Calculations on USSe [Pnma] (+0.5% uniaxial strain along [100]) with PBEsol+SOC yield an average DOS within approximately ±0.4 eV of the Fermi level of 1.669 states/eV per atom, a maximum spin magnetic moment on a single atom of 1.568 μB and a maximum magnitude of the site-projected orbital moment of 2.371 μB.
With TASK, we obtain for Sn6GeC5 [P3m1] an average DOS within approximately ±0.4 eV of the Fermi level of 0.260 states/eV per atom.
Calculations on TaTi3C2Ge2 [Pmm2] with PBEsol yield an atomic volume of 13.9 A^3/atom.
Calculations on CsMnSb [P4/nmm] (on the lattice of RbMnSb) with SCAN yield an average electron effective mass of 0.38 m_e.
With EAM (force field), we obtain for Ni4Au2Ag3 [C2/m] an atomic volume of 14.6 A^3/atom.
Calculations on Mn4HgGaC2 [P-6m2] with BEEF-vdW yield a ΔH_f of -0.04 eV per atom.
With PBEsol, we obtain for NiAuSn4 [P4/mmm] a theoretical VBM–CBM gap of 0.00 eV.
Calculations on ZrMoN2 [P4/mmm] with PBEsol yield an average DOS within approximately ±0.2 eV of the Fermi level of 0.636 states/eV per atom.
With AM05, we obtain for Zr8NiPdGa2 [P422] an average DOS within approximately ±0.4 eV of the Fermi level of 1.225 states/eV per atom.
With PET-OMat-S (machine-learned potential), we obtain for ZrNbTa2Ge2 [P4mm] an elastic tensor component C44 of 61.73 GPa and a Poisson's ratio from the Hill-averaged bulk and shear moduli of 0.373.
With r²SCAN, we obtain for TmAgSe2 [P-42_1m] a total magnetic moment per atom of 0.49 μB/atom.
Calculations on IrRe3 [Pm-3m] with r²SCAN yield a ΔH_f of -0.11 eV per atom.
Calculations on Zn4S2SeTe [Pm] with Stillinger-Weber (force field) (remark: without LO-TO splitting) yield a maximum zone-center phonon frequency (no LO-TO splitting) of 431 1/cm.
With PBEsol, we obtain for Mg4IrPtAl2 [P-6m2] (+2% biaxial strain in the (0001) plane) a theoretical VBM–CBM gap of 0.00 eV.
Calculations on chalcopyrite MgSnSb2 with PET-OMAD-S (machine-learned potential) yield a K_0 of 43 GPa.
With HSE06, we obtain for CaGaAsO [P6_3mc] (+1.5% shear strain between [0001] and [1-100]) a theoretical minimum vertical band gap of 2.486 eV, a hole conductivity effective mass (directional harmonic mean) of 0.229 m_e, an energy relative to the unstrained structure of 0.408 meV per atom and a shear stress τ of 0.455 GPa.